an O vacancy near the interface of SiO2 on the polar faces of 4H-SiC (model 3), 5.2 Å into the amorphous SiO2 from interface 2, the C face, (000-1), of 4H-SiC against SiO2, at a site bonded to 2 Si | HSE (remark: one site in one model; not converged with the cell's size; this method missed its lab check; includes rebonding) | mass-weighted displacement ΔQ between the charge states (+2/0) 11.2 amu^½ Å